Computed values

At the DFT (r2SCAN) level, Pd$_{3}$Sr$_{2}$Si$_{5}$ (Ibam) shows a calculated VBM–CBM gap of 0.0 eV. At the hybrid DFT (HSE06) level, FeCoFrF$_{6}$ (Imma) shows a calculated VBM–CBM gap of 2.5 eV. At the hybrid DFT (HSE06) level, Cd$_{4}$CoPo$_{5}$ (I-4) shows a calculated VBM–CBM gap of 0.7 eV. According to DFT (r2SCAN), Pd$_{2}$Ca$_{3}$As$_{3}$ (Cmcm) has a calculated VBM–CBM gap of 0.0 eV. According to r2SCAN+U+rVV10, WTl$_{2}$Br$_{4}$Cl$_{2}$ (C2/m) has a calculated VBM–CBM gap of 1.2 eV. At the DFT (r2SCAN) level, monoclinic Sr2PdRhO6 (#12) shows a calculated VBM–CBM gap of 0.0 eV. At the hybrid DFT (HSE06) level, AgYSe$_{2}$ (R-3m) shows a calculated VBM–CBM gap of 2.5 eV. At the DFT (r2SCAN) level, CaCdSnO4 (Imma) shows a calculated VBM–CBM gap of 2.0 eV. At the hybrid DFT (HSE06) level, VAuTe$_{4}$ (C2/m) shows a calculated VBM–CBM gap of 0.0 eV. According to hybrid DFT (HSE06), Cu$_{8}$O$_{7}$ (I-4m2) has a calculated VBM–CBM gap of 0.0 eV. At the hybrid DFT (HSE06) level, C26H34O8 (P1) shows a calculated VBM–CBM gap of 4.5 eV. At the r2SCAN+rVV10 level, C$_{2}$H$_{4}$N$_{4}$O$_{2}$S$_{2}$ (P2$_{1}$/c) shows a calculated VBM–CBM gap of 3.4 eV. At the hybrid DFT (HSE06) level, Ge$_{2}$Te$_{2}$Se (Cmc2$_{1}$) shows a calculated VBM–CBM gap of 0.0 eV. According to hybrid DFT (HSE06), CsKOHI (P2$_{1}$/m) has a calculated VBM–CBM gap of 4.6 eV. According to hybrid DFT (HSE06), SnPb$_{3}$Sr$_{3}$S$_{8}$ (R-3m) has a calculated VBM–CBM gap of 1.4 eV. At the hybrid DFT (HSE06) level, Mn$_{3}$Ag$_{4}$Te$_{8}$ (R-3m) shows a calculated VBM–CBM gap of 0.0 eV. At the r2SCAN+rVV10 level, C$_{16}$H$_{12}$FIO$_{3}$S (P-1) shows a calculated VBM–CBM gap of 3.3 eV. At the GW (G0W0 from r2SCAN) level, CdZnS2 (I-42d) shows a calculated VBM–CBM gap of 2.9 eV. At the hybrid DFT (HSE06) level, Ba4MgTa10O30 (Imm2) shows a calculated VBM–CBM gap of 4.1 eV. At the hybrid DFT (HSE06) level, InMg$_{2}$AgS$_{4}$ (I-42m) shows a calculated VBM–CBM gap of 2.8 eV. At the hybrid DFT (HSE06) level, WMg$_{3}$O$_{6}$ (R-3) shows a calculated VBM–CBM gap of 4.8 eV. According to DFT (r2SCAN), Al$_{2}$ZnAu$_{8}$ (P-1) has a calculated VBM–CBM gap of 0.0 eV. According to hybrid DFT (HSE06), MgMn5O9F (P1) has a calculated VBM–CBM gap of 3.0 eV. At the DFT (r2SCAN) level, CsNaSnF6 (Pbcn) shows a calculated VBM–CBM gap of 6.4 eV. At the GW (G0W0 from r2SCAN) level, orthorhombic indium orthovanadate shows a calculated VBM–CBM gap of 5.4 eV. According to DFT (r2SCAN), Na2YbGeO4 (I-42m) has a calculated VBM–CBM gap of 0.1 eV. Measurements on SiSe2 (phase not stated) find a band gap of 2.4 eV. At the hybrid DFT (HSE06) level, SiSe$_{2}$ (silicon(IV) selenide) (I4/mcm) shows a calculated VBM–CBM gap of 2.5 eV. At the hybrid DFT (HSE06) level, Sr7CaCo4Fe4O24 (R3m) shows a calculated VBM–CBM gap of 0.0 eV. According to r2SCAN+rVV10, Ca$_{12}$As$_{5}$N$_{2}$ (C2/m) has a calculated VBM–CBM gap of 0.0 eV. At the hybrid DFT (HSE06) level, CuCsF$_{6}$ (R-3m) shows a calculated VBM–CBM gap of 2.8 eV. According to hybrid DFT (HSE06), Li2GaGeS4 (Pmn21) has a calculated VBM–CBM gap of 0.0 eV. At the hybrid DFT (HSE06) level, Pu$_{2}$GaCs$_{3}$Br$_{9}$ (P-3m1) shows a calculated VBM–CBM gap of 0.0 eV.